Relaxed structures from a DFT study of interstitial H near the interface of Si3N4 on Si(111)

They can include metastable forms and reference structures, such as a clean host or a free molecule. Learned potentials proposed many of the starting structures, and made any amorphous part.

A periodic cell (H26N83Si172, charge +1), relaxed in r2SCAN:
281
Lattice="11.5491 0 0 0 13.3358 0 -0.9832 0.6514 26.3475" pbc="T T T"
Si 1.618 3.393 0.499
Si 11.159 6.702 0.476
Si 3.603 6.935 0.565
Si 11.221 0.321 0.742
Si 5.286 3.601 0.709
Si 7.405 6.58 0.675
Si 1.784 10.198 0.655
Si 5.668 10.215 0.723
Si 3.493 0.192 0.778
Si 9.328 10.243 0.935
Si 9.33 3.394 1.027
Si 7.496 0.184 1.146
Si 1.646 5.688 1.192
Si 11.323 9.01 1.278
Si 7.464 8.914 1.463
Si 3.674 9.105 1.462
Si 1.573 12.407 1.502
Si 3.489 2.39 1.576
Si 7.257 2.474 1.628
Si 9.352 5.67 1.625
Si 5.396 5.751 1.572
Si 5.467 12.416 1.55
Si 11.324 2.424 1.727
Si 9.436 12.426 1.815
Si 1.674 5.699 3.679
Si 11.329 9.023 3.732
Si 3.636 9.061 3.823
Si 3.562 2.396 3.922
Si 5.508 5.752 3.929
Si 7.45 8.999 3.853
Si 1.633 12.403 3.873
Si 5.487 12.417 3.894
Si 7.387 2.421 3.963
Si 11.308 2.389 4.036
Si 9.365 5.719 3.965
Si 9.43 12.397 4.094
Si 1.695 7.911 4.547
Si 9.408 7.958 4.642
Si 3.573 11.279 4.618
Si 7.422 11.269 4.627
Si 5.484 1.291 4.724
Si 3.561 4.622 4.655
Si 7.422 4.628 4.728
Si 11.328 4.632 4.673
Si 5.517 7.963 4.699
Si 11.336 11.218 4.698
Si 1.674 1.264 4.752
Si 9.334 1.311 4.761
Si 1.697 7.913 6.941
Si -0.25 4.612 7.036
Si 3.589 4.604 7.038
Si 9.385 7.945 7.004
Si 5.516 7.96 7.048
Si -0.229 11.273 7.035
Si 3.595 11.28 6.962
Si 7.415 11.286 6.997
Si 1.682 1.275 7.098
Si 5.514 1.291 7.071
Si 9.341 1.287 7.108
Si 7.446 4.621 7.07
Si 1.694 10.147 7.724
Si 9.356 10.18 7.723
Si -0.23 6.83 7.771
Si 3.604 6.812 7.813
Si 7.439 6.846 7.803
Si 5.499 10.191 7.811
Si -0.259 13.516 7.849
Si 3.612 13.472 7.808
Si 1.657 3.511 7.863
Si 5.533 3.515 7.871
Si 9.362 3.502 7.875
Si 7.408 13.496 7.881
Si 1.695 10.178 10.046
Si 9.355 10.178 10.044
Si -0.226 6.817 10.117
Si 7.421 6.83 10.15
Si 3.635 13.461 10.14
Si 1.65 3.517 10.236
Si 3.63 6.785 10.179
Si 5.5 10.189 10.172
Si -0.252 13.549 10.218
Si 5.572 3.51 10.256
Si 9.35 3.478 10.25
Si 7.403 13.486 10.272
Si -0.247 9.076 10.717
Si 3.615 2.357 10.835
Si 3.563 9.024 10.841
Si 7.449 9.066 10.845
Si 9.36 5.738 10.875
Si 1.696 12.393 10.878
Si 9.375 12.365 10.888
Si 1.688 5.753 11.016
Si -0.276 2.44 11.121
Si 5.553 5.723 11.113
Si 5.477 12.361 11.122
Si 7.449 2.35 11.173
Si -0.27 9.078 13.003
Si 3.608 2.348 13.129
Si 9.36 5.805 13.193
Si 3.483 9.046 13.152
Si 7.403 9.081 13.163
Si 9.386 12.342 13.208
Si 1.676 12.45 13.212
Si 1.784 5.803 13.402
Si 7.472 2.307 13.648
Si -0.293 2.571 13.55
Si 5.597 5.733 13.556
Si 5.408 12.315 13.56
Si 9.37 8.047 13.875
Si -0.194 11.25 13.884
Si 1.665 1.363 14.024
Si 5.439 8.087 14.002
Si 7.457 11.244 14.029
Si 3.648 4.476 14.087
Si 1.537 8.06 14.073
Si -0.245 5.032 14.195
Si 3.393 11.124 14.172
Si 9.54 1.067 14.288
Si 5.317 1.209 14.336
Si 7.636 4.659 14.339
H 7.643 11.038 15.5
N 9.688 8.223 15.593
N 5.388 8.69 15.627
N 0.155 11.219 15.625
N 1.946 1.451 15.736
N 3.536 3.87 15.691
H 7.089 2.149 15.788
N -0.536 5.869 15.813
N 1.047 8.428 15.799
N 3.005 10.457 15.815
N 9.858 13.586 15.849
N 8.086 4.819 16.04
H 9.383 9.119 15.965
N 4.773 1.222 16.07
H 6.142 8.347 16.22
Si 3.337 2.233 16.309
Si -0.414 7.612 16.305
Si 1.336 10.105 16.32
H 1.536 0.766 16.374
H -0.31 3.159 16.625
Si 9.721 5.007 16.622
Si 4.303 9.57 16.621
Si -0.574 12.399 16.65
N 7.149 2.253 16.801
N 10.269 3.38 16.819
Si 8.772 13.355 17.183
Si 7.099 3.943 17.258
Si 4.025 4.387 17.276
N 7.049 13.011 17.262
Si 5.944 1.148 17.368
N 5.627 4.619 17.526
H 3.212 7.635 17.496
H 8.189 7.832 17.52
H 3.524 12.429 17.577
H 1.986 5.417 17.66
N 5.224 10.565 17.672
N 9.68 11.904 17.652
N 0.657 13.053 17.729
N 3.65 8.506 17.786
N 3.253 2.862 17.891
N 2.925 5.518 18.032
N 10.851 8.148 18.044
N 1.004 10.397 18.024
Si 6.617 11.502 18.023
H 0.324 0.56 18.192
N 9.598 5.793 18.156
Si 9.644 2.713 18.255
N 9.392 1.04 18.418
Si 9.289 7.42 18.382
N 7.859 10.357 18.511
N 3.228 12.16 18.511
N 8.175 3.604 18.634
Si 1.562 11.935 18.707
H 10.21 5.404 18.865
N 5.137 1.425 19.021
Si 0.096 9.332 19.034
H 0.179 3.495 19.115
Si 9.255 11.209 19.12
Si 4.46 11.148 19.169
N 6.13 8.108 19.337
Si 4.433 8.367 19.287
Si 3.755 2.534 19.448
N -0.592 2.905 19.398
N 5.897 12.056 19.48
H 7.348 1.075 19.554
Si 3.071 5.564 19.738
Si 7.348 9.25 19.65
Si 8.713 0.663 19.93
H 1.648 1.663 19.931
N 8.479 7.77 19.974
N 10.35 10.152 19.998
N 3.712 7.109 20.143
Si 7.794 4.159 20.164
Si 5.593 13.571 20.17
N 4.053 4.142 20.27
N 6.61 5.397 20.29
N 4.136 9.802 20.26
N 8.609 12.324 20.297
Si 6.838 7.002 20.416
N 1.187 8.993 20.359
N 1.514 11.965 20.444
N 2.436 1.963 20.5
N 1.52 6.097 20.532
Si 2.204 7.676 20.825
H 9.081 7.869 20.799
N 9.274 4.504 20.948
Si 10.388 3.157 20.967
N 9.194 1.81 21.151
N 6.772 3.212 21.22
Si 5.501 4.379 21.193
N 7.202 9.939 21.189
N 4.381 12.953 21.272
Si 1.363 10.487 21.368
N 6.599 0.616 21.575
Si 2.776 12.503 21.62
Si 7.738 11.561 21.692
N 0.314 3.909 21.789
Si 10.215 10.11 21.771
Si 0.657 5.568 21.898
Si 7.626 1.943 21.964
Si 3.768 9.634 22.025
N 6.537 7.357 22.095
Si 2.072 1.944 22.212
N 2.747 10.924 22.338
N 2.738 8.239 22.374
Si 9.436 5.033 22.526
N 10.702 6.215 22.51
Si 6.599 8.982 22.5
N 0.147 10.449 22.513
N 9.11 11.168 22.59
Si 5.498 13.116 22.577
N 9.614 8.7 22.747
N 2.426 13.663 22.777
N 5.192 4.967 22.851
N 6.532 11.861 23.015
H 2.582 5.453 23.13
N 5.081 9.525 23.06
N 0.596 1.919 23.197
N 3.335 2.686 23.255
N 8.055 5.522 23.338
N 1.668 5.875 23.292
Si 6.456 6.089 23.27
Si 0.101 3.527 23.501
N 9.954 3.659 23.469
Si 10.5 7.49 23.633
N 7.818 1.912 23.665
Si 1.979 7.538 23.772
Si 8.912 9.926 23.778
Si 3.303 1.062 24.034
Si 4.399 3.839 24.003
N 4.97 13.893 24.014
N 0.435 8.219 24.125
N 7.293 9.486 24.072
Si 5.941 10.627 24.073
Si 0.199 9.96 24.171
Si 6.364 1.513 24.555
Si 9.116 2.674 24.6
H 7.16 7.634 24.848
Si 0.591 1.708 24.906
N 5.601 2.966 24.874
N 10.173 10.17 24.897
Si 8.415 5.701 25.01
H 3.902 7.997 24.967
H 2.026 11.22 24.965
N 6.801 6.689 25.122
N 9.7 6.891 25.126
N 0.654 3.485 25.171
H 6.286 3.627 25.238
N 2.969 7.648 25.171
H 4.966 12.234 25.219
H 3.431 5.604 25.313
N 1.134 10.846 25.266
H 10.131 11.094 25.312
N 2.166 0.985 25.387
N 10.342 1.485 25.362
N 3.938 4.728 25.386
N 5.062 11.229 25.382
N 8.482 4.057 25.613
H 7.7 13.338 25.608
H 8.123 11.257 25.842
N 7.087 0.767 25.861

A periodic cell (H26N83Si172, net moment 1 μB), relaxed in r2SCAN:
281
Lattice="11.5491 0 0 0 13.3358 0 -0.9832 0.6514 26.3475" pbc="T T T"
Si 1.591 3.395 0.507
Si 7.382 6.514 0.494
Si 11.121 6.71 0.481
Si 3.576 6.928 0.582
Si 11.21 0.327 0.742
Si 5.254 3.604 0.721
Si 1.762 10.201 0.673
Si 3.48 0.199 0.785
Si 5.632 10.203 0.756
Si 9.315 3.396 1.01
Si 9.296 10.247 0.951
Si 7.476 0.189 1.159
Si 1.612 5.691 1.19
Si 11.299 9.011 1.299
Si 7.442 8.868 1.412
Si 5.4 5.764 1.546
Si 3.643 9.097 1.479
Si 1.56 12.412 1.504
Si 3.463 2.392 1.587
Si 7.238 2.482 1.619
Si 9.299 5.677 1.593
Si 5.45 12.415 1.562
Si 11.301 2.425 1.727
Si 9.424 12.435 1.812
Si 1.65 5.693 3.674
Si 11.308 9.022 3.74
Si 7.43 8.986 3.815
Si 3.613 9.059 3.835
Si 3.541 2.396 3.928
Si 9.338 5.719 3.935
Si 5.493 5.754 3.905
Si 1.617 12.404 3.875
Si 5.471 12.416 3.901
Si 7.369 2.425 3.954
Si 11.288 2.388 4.035
Si 9.411 12.395 4.092
Si 1.675 7.902 4.542
Si 3.55 4.625 4.637
Si 9.386 7.952 4.624
Si 3.558 11.277 4.615
Si 7.409 11.252 4.604
Si 1.656 1.262 4.748
Si 5.471 1.292 4.715
Si 7.404 4.629 4.713
Si 11.302 4.632 4.655
Si 5.506 7.958 4.683
Si 11.321 11.217 4.69
Si 9.316 1.309 4.75
Si 1.684 7.907 6.934
Si -0.263 4.609 7.02
Si 3.581 4.601 7.021
Si 9.37 7.94 6.989
Si 5.507 7.956 7.035
Si -0.24 11.271 7.028
Si 3.584 11.277 6.958
Si 7.407 11.277 6.979
Si 1.67 1.272 7.092
Si 5.504 1.29 7.062
Si 9.33 1.284 7.098
Si 7.435 4.619 7.056
Si 1.685 10.141 7.713
Si 9.347 10.173 7.709
Si 1.649 3.51 7.845
Si -0.243 6.825 7.757
Si 3.596 6.807 7.798
Si 7.43 6.841 7.79
Si 5.492 10.185 7.796
Si -0.269 13.512 7.838
Si 3.604 13.47 7.796
Si 5.525 3.513 7.856
Si 9.352 3.499 7.861
Si 7.399 13.488 7.863
Si 1.689 10.173 10.036
Si 9.35 10.171 10.031
Si -0.233 6.81 10.104
Si 7.416 6.825 10.139
Si 3.63 13.459 10.129
Si 1.647 3.514 10.221
Si 5.57 3.505 10.241
Si 9.344 3.473 10.238
Si 3.626 6.779 10.166
Si 5.496 10.184 10.159
Si -0.257 13.545 10.208
Si 7.398 13.479 10.257
Si -0.252 9.069 10.707
Si 3.612 2.354 10.825
Si 3.559 9.018 10.828
Si 7.445 9.059 10.833
Si 9.355 5.732 10.867
Si 1.693 12.388 10.867
Si 9.371 12.359 10.874
Si 1.684 5.748 11.004
Si -0.277 2.437 11.107
Si 5.549 5.716 11.101
Si 5.473 12.355 11.108
Si 7.445 2.344 11.159
Si -0.273 9.072 12.994
Si 3.609 2.345 13.121
Si 3.482 9.04 13.14
Si 9.357 5.801 13.186
Si 7.401 9.076 13.152
Si 9.384 12.336 13.194
Si 1.677 12.446 13.203
Si 1.781 5.798 13.395
Si -0.292 2.565 13.538
Si 5.596 5.727 13.546
Si 5.407 12.311 13.548
Si 7.472 2.302 13.636
Si 9.367 8.042 13.87
Si -0.194 11.245 13.872
Si 1.667 1.36 14.017
Si 5.437 8.081 13.993
Si 7.455 11.24 14.02
Si 3.646 4.472 14.085
Si 1.536 8.055 14.065
Si -0.248 5.029 14.193
Si 3.393 11.118 14.163
Si 9.539 1.063 14.272
Si 5.317 1.204 14.33
Si 7.635 4.653 14.334
H 7.64 11.036 15.493
N 9.682 8.222 15.594
N 5.385 8.68 15.623
N 0.154 11.216 15.618
N 1.949 1.451 15.733
N 3.536 3.871 15.695
H 7.089 2.15 15.787
N -0.541 5.872 15.817
N 1.045 8.426 15.797
N 3.006 10.452 15.815
N 9.858 13.589 15.841
N 8.086 4.813 16.039
H 9.383 9.124 15.956
N 4.774 1.219 16.072
H 6.139 8.335 16.213
Si 3.339 2.233 16.308
Si -0.417 7.613 16.3
Si 1.334 10.104 16.312
H 1.546 0.757 16.365
H -0.309 3.165 16.631
Si 9.718 5.011 16.625
Si 4.303 9.562 16.616
Si -0.576 12.4 16.635
N 7.152 2.249 16.802
N 10.274 3.39 16.837
Si 8.773 13.361 17.175
Si 7.102 3.941 17.261
Si 4.027 4.385 17.281
N 7.049 13.009 17.268
Si 5.945 1.148 17.367
N 5.629 4.615 17.532
H 3.214 7.631 17.505
H 8.188 7.857 17.535
N 9.677 11.903 17.637
H 3.528 12.418 17.572
H 1.988 5.42 17.668
N 5.226 10.557 17.672
N 0.657 13.05 17.719
N 3.658 8.501 17.792
N 3.26 2.857 17.895
N 2.926 5.513 18.044
N 10.848 8.152 18.045
N 1.004 10.398 18.021
Si 6.618 11.497 18.022
H 0.338 0.567 18.174
N 9.578 5.798 18.159
Si 9.648 2.719 18.268
N 9.398 1.044 18.411
Si 9.288 7.425 18.388
N 7.858 10.351 18.513
N 3.231 12.153 18.507
N 8.17 3.6 18.643
Si 1.561 11.938 18.698
H 10.123 5.379 18.905
N 5.143 1.421 19.03
Si 0.095 9.336 19.03
H 0.158 3.523 19.144
Si 9.254 11.212 19.104
Si 4.458 11.137 19.163
Si 4.435 8.357 19.295
N -0.597 2.908 19.422
N 6.133 8.099 19.363
H 7.348 1.074 19.547
Si 3.758 2.537 19.456
N 5.896 12.042 19.485
Si 7.352 9.243 19.655
Si 3.067 5.561 19.751
Si 8.717 0.67 19.919
H 1.626 1.724 19.922
N 8.482 7.774 19.991
N 10.345 10.162 19.993
Si 7.779 4.143 20.178
N 3.704 7.11 20.153
Si 5.604 13.562 20.168
N 4.054 4.144 20.281
N 6.606 5.388 20.312
N 4.137 9.797 20.267
N 8.614 12.329 20.271
Si 6.842 6.99 20.448
N 1.18 9.005 20.361
N 1.515 11.978 20.436
N 2.431 1.96 20.497
N 1.508 6.106 20.533
Si 2.192 7.68 20.827
H 9.091 7.87 20.809
Si 10.378 3.164 20.995
N 9.26 4.505 20.952
N 9.189 1.805 21.152
N 6.748 3.182 21.229
Si 5.495 4.386 21.232
N 7.182 9.967 21.188
N 4.386 12.979 21.277
Si 1.352 10.505 21.364
N 6.659 0.54 21.578
Si 2.774 12.523 21.615
Si 7.696 11.625 21.667
N 0.314 3.925 21.79
Si 10.202 10.142 21.758
Si 0.635 5.586 21.902
Si 7.633 1.93 21.976
Si 3.738 9.631 22.023
N 6.528 7.364 22.121
Si 2.068 1.953 22.213
N 2.743 10.937 22.33
N 2.72 8.246 22.376
Si 6.545 8.993 22.442
Si 9.411 5.045 22.534
N 10.676 6.239 22.505
N 0.13 10.485 22.508
N 9.067 11.206 22.573
Si 5.49 13.13 22.591
N 9.596 8.746 22.756
N 2.425 13.671 22.777
N 5.177 4.992 22.867
N 6.492 11.84 23.032
H 2.556 5.466 23.139
N 5.056 9.515 23.074
N 0.593 1.927 23.191
N 3.33 2.696 23.244
N 8.038 5.527 23.33
N 1.644 5.894 23.294
N 9.946 3.643 23.432
Si 6.44 6.12 23.379
Si 0.094 3.533 23.499
Si 10.47 7.506 23.644
N 7.819 1.904 23.672
Si 1.955 7.551 23.782
Si 8.945 9.995 23.771
Si 3.295 1.081 24.038
Si 4.381 3.859 24.008
N 4.969 13.927 24.007
N 0.413 8.244 24.112
N 7.279 9.525 24.092
Si 5.83 10.668 24.075
Si 0.201 9.984 24.172
Si 6.361 1.544 24.569
Si 9.117 2.691 24.604
H 7.21 8.713 24.722
Si 0.581 1.716 24.907
N 5.606 3.003 24.865
N 10.175 10.22 24.895
Si 8.339 5.736 25.02
H 3.903 7.886 24.986
H 2.038 11.212 25.001
N 6.72 6.549 25.129
N 9.656 6.927 25.12
N 0.634 3.494 25.168
H 6.282 3.675 25.224
N 2.933 7.663 25.181
H 3.284 5.524 25.335
N 1.13 10.858 25.276
H 4.968 12.262 25.282
N 2.16 0.999 25.387
N 10.338 1.483 25.355
N 3.859 4.692 25.395
H 10.139 11.114 25.367
N 4.971 11.244 25.386
N 8.505 4.062 25.6
H 7.7 13.364 25.618
H 8.114 11.261 25.846
N 7.053 0.765 25.867

A periodic cell (H26N83Si172, net moment 1 μB), relaxed in r2SCAN:
281
Lattice="11.5491 0 0 0 13.3358 0 -0.9832 0.6514 26.3475" pbc="T T T"
Si 1.594 3.361 0.498
Si 7.358 6.52 0.472
Si 11.146 6.764 0.565
Si 3.599 6.917 0.565
Si 11.229 0.275 0.738
Si 5.27 3.594 0.714
Si 1.805 10.198 0.668
Si 5.679 10.191 0.715
Si 3.493 0.184 0.773
Si 9.314 10.228 0.944
Si 9.331 3.284 1.038
Si 1.632 5.675 1.148
Si 7.469 0.153 1.152
Si 11.338 9.046 1.323
Si 7.462 8.845 1.401
Si 9.292 5.599 1.477
Si 5.408 5.755 1.55
Si 3.681 9.084 1.462
Si 1.584 12.394 1.508
Si 3.48 2.379 1.578
Si 7.236 2.437 1.626
Si 5.45 12.383 1.552
Si 11.329 2.363 1.735
Si 9.423 12.412 1.811
Si 1.65 5.687 3.653
Si 7.444 8.978 3.8
Si 11.323 9.028 3.754
Si 3.632 9.05 3.821
Si 3.55 2.385 3.922
Si 5.5 5.742 3.902
Si 9.34 5.71 3.857
Si 1.632 12.397 3.877
Si 5.478 12.403 3.893
Si 7.373 2.411 3.956
Si 11.3 2.372 4.038
Si 9.417 12.388 4.09
Si 1.689 7.898 4.536
Si 3.549 4.619 4.63
Si 11.29 4.63 4.633
Si 9.393 7.934 4.61
Si 7.414 11.244 4.608
Si 3.568 11.266 4.621
Si 5.475 1.28 4.72
Si 7.421 4.627 4.699
Si 5.519 7.951 4.681
Si 11.329 11.222 4.702
Si 1.667 1.255 4.759
Si 9.321 1.302 4.755
Si 1.691 7.903 6.932
Si -0.261 4.608 7.003
Si 3.579 4.599 7.018
Si 7.44 4.616 7.044
Si 9.377 7.937 6.976
Si 5.514 7.953 7.033
Si -0.236 11.271 7.037
Si 3.59 11.272 6.963
Si 7.41 11.276 6.981
Si 1.678 1.269 7.101
Si 5.507 1.284 7.066
Si 9.334 1.282 7.102
Si 1.688 10.139 7.72
Si 9.349 10.169 7.712
Si 1.646 3.512 7.847
Si -0.24 6.822 7.756
Si 3.601 6.806 7.803
Si 7.436 6.838 7.79
Si 5.496 10.182 7.805
Si 3.608 13.466 7.81
Si 5.528 3.513 7.854
Si 9.354 3.501 7.862
Si -0.267 13.513 7.85
Si 7.402 13.487 7.873
Si 1.691 10.175 10.041
Si 9.352 10.175 10.033
Si -0.233 6.813 10.104
Si 7.419 6.827 10.139
Si 3.633 13.46 10.14
Si 1.645 3.518 10.223
Si 5.569 3.509 10.243
Si 9.346 3.478 10.24
Si 3.628 6.781 10.171
Si 5.498 10.187 10.166
Si -0.256 13.549 10.218
Si 7.4 13.483 10.266
Si -0.252 9.073 10.712
Si 3.611 2.36 10.831
Si 3.56 9.021 10.835
Si 7.447 9.062 10.839
Si 9.356 5.736 10.876
Si 1.693 12.391 10.876
Si 9.371 12.362 10.885
Si 1.683 5.753 11.009
Si -0.279 2.443 11.116
Si 5.551 5.72 11.107
Si 5.475 12.359 11.12
Si 7.446 2.351 11.167
Si -0.272 9.081 12.999
Si 3.61 2.355 13.127
Si 3.483 9.046 13.146
Si 9.357 5.808 13.196
Si 7.404 9.083 13.156
Si 9.385 12.346 13.206
Si 1.677 12.453 13.21
Si 1.78 5.808 13.397
Si -0.291 2.577 13.548
Si 7.474 2.314 13.649
Si 5.599 5.734 13.553
Si 5.408 12.321 13.559
Si 9.37 8.052 13.875
Si -0.194 11.254 13.882
Si 1.668 1.367 14.024
Si 5.44 8.088 13.994
Si 7.456 11.247 14.027
Si 3.645 4.483 14.088
Si 1.535 8.064 14.07
Si -0.247 5.04 14.202
Si 3.395 11.124 14.168
Si 9.542 1.075 14.283
Si 5.321 1.217 14.336
Si 7.638 4.666 14.354
H 7.642 11.037 15.497
N 9.686 8.232 15.594
N 5.393 8.688 15.618
N 0.158 11.226 15.622
N 1.953 1.457 15.735
N 3.529 3.886 15.694
H 7.098 2.183 15.803
N -0.538 5.88 15.819
N 1.045 8.434 15.795
N 3.01 10.454 15.809
N 9.864 13.604 15.845
H 9.371 9.123 15.969
N 4.779 1.239 16.067
N 8.091 4.83 16.055
H 6.143 8.339 16.212
Si 3.34 2.247 16.311
Si -0.417 7.623 16.31
Si 1.34 10.11 16.316
H 1.536 0.78 16.378
Si 9.726 5.019 16.64
Si 4.312 9.569 16.617
Si -0.574 12.409 16.643
H -0.306 3.171 16.662
N 7.151 2.274 16.817
N 10.274 3.397 16.852
Si 8.778 13.382 17.183
Si 7.098 3.964 17.284
Si 4.016 4.403 17.284
N 7.055 13.027 17.255
Si 5.947 1.163 17.37
N 5.62 4.639 17.521
H 3.225 7.635 17.503
H 8.196 7.836 17.533
N 9.675 11.922 17.64
H 3.532 12.426 17.553
H 1.969 5.407 17.677
N 5.234 10.572 17.657
N 0.658 13.059 17.725
N 3.671 8.504 17.786
N 3.253 2.874 17.892
N 2.906 5.522 18.046
N 10.851 8.165 18.046
N 1.016 10.402 18.017
Si 6.626 11.509 18.015
H 0.311 0.555 18.198
N 9.608 5.806 18.171
Si 9.643 2.742 18.294
N 9.403 1.063 18.421
Si 9.293 7.43 18.402
N 7.862 10.359 18.511
N 3.237 12.163 18.488
N 8.168 3.63 18.667
Si 1.572 11.941 18.696
H 10.193 5.4 18.894
N 5.133 1.437 19.012
Si 0.102 9.349 19.033
Si 9.252 11.228 19.108
H 0.165 3.527 19.182
Si 4.467 11.152 19.155
Si 4.445 8.366 19.295
N 6.14 8.11 19.373
H 7.342 1.095 19.527
Si 3.753 2.553 19.454
N -0.619 2.951 19.455
N 5.898 12.065 19.465
Si 7.356 9.257 19.667
Si 3.058 5.568 19.756
Si 8.701 0.686 19.925
H 1.655 1.643 19.923
N 8.493 7.784 19.991
N 10.366 10.193 19.983
N 3.702 7.115 20.14
Si 7.783 4.183 20.207
Si 5.588 13.58 20.153
N 4.049 4.154 20.28
N 6.592 5.412 20.3
N 4.145 9.812 20.25
N 8.597 12.344 20.271
N 1.187 9.004 20.361
N 1.532 11.97 20.429
N 2.43 1.976 20.492
Si 6.848 7.009 20.471
N 1.508 6.11 20.567
Si 2.206 7.686 20.836
H 9.097 7.903 20.812
Si 10.356 3.189 21.032
N 9.25 4.547 21.014
N 9.166 1.828 21.151
Si 5.491 4.41 21.233
N 7.225 9.95 21.202
N 4.379 12.963 21.25
N 6.754 3.228 21.251
Si 1.389 10.496 21.362
N 6.594 0.618 21.547
Si 2.784 12.511 21.61
Si 10.237 10.186 21.749
Si 7.732 11.588 21.679
N 0.32 3.924 21.827
Si 7.606 1.944 21.97
Si 0.66 5.578 21.954
Si 3.801 9.646 22.023
N 6.586 7.352 22.147
Si 2.065 1.948 22.207
N 2.772 10.933 22.328
N 2.764 8.261 22.368
Si 6.644 8.98 22.534
N 0.168 10.509 22.503
Si 9.389 5.028 22.626
N 10.696 6.194 22.621
N 9.132 11.249 22.562
Si 5.492 13.129 22.559
N 9.637 8.777 22.706
N 2.425 13.664 22.763
N 5.169 4.997 22.871
N 6.529 11.883 23.002
H 2.619 5.511 23.117
N 5.113 9.534 23.058
N 0.588 1.89 23.187
N 3.324 2.686 23.243
N 1.701 5.91 23.311
N 9.93 3.577 23.444
Si 6.437 6.126 23.41
Si 0.077 3.486 23.51
N 8.03 5.489 23.458
Si 10.521 7.581 23.586
N 7.806 1.842 23.662
Si 2.008 7.572 23.773
Si 8.935 10.016 23.751
Si 3.299 1.065 24.022
Si 4.385 3.846 24
N 4.958 13.895 23.995
N 0.463 8.268 24.089
N 7.338 9.55 24.069
Si 5.959 10.647 24.07
Si 0.226 10.012 24.16
Si 6.349 1.501 24.559
Si 9.109 2.586 24.604
Si 0.587 1.661 24.897
N 5.598 2.966 24.855
N 10.198 10.225 24.873
H 3.94 7.949 24.992
H 2.073 11.21 24.999
N 9.579 7.179 25.117
H 8.779 7.828 25.094
N 0.627 3.449 25.172
H 6.28 3.627 25.222
Si 8.202 5.61 25.197
N 6.611 6.498 25.156
N 2.978 7.679 25.178
H 4.952 12.238 25.22
H 3.339 5.536 25.327
N 1.16 10.87 25.275
H 10.16 11.125 25.335
N 2.172 0.969 25.38
N 10.361 1.401 25.351
N 3.861 4.67 25.398
N 5.062 11.233 25.375
N 8.495 3.901 25.633
H 7.638 13.284 25.607
N 7.037 0.721 25.864
H 8.155 11.261 25.85
